m-HfO2, Au substitutional on Hf (AuHf), total spin moment of 0 μB in the -1 charge state and 1 μB in the -2 charge state by HSE (remark: the host also self-traps holes; such barriers missed their lab check, and real ones can be far lower) -> classical capture barrier from the configuration-coordinate curves (hole capture at charge -2) 1.02 eV, Marcus capture barrier (hole capture at charge -2) 0.76 eV